Computed values

r2SCAN+rVV10 gives S$_{3}$SeSn$_{2}$ (P3m1) a CBM effective mass of 0.35 mₑ.
PBE+D3(BJ) gives SnSSe (P3m1) (+1.6% biaxial strain in the (0001) plane) a CBM effective mass of 0.32 mₑ.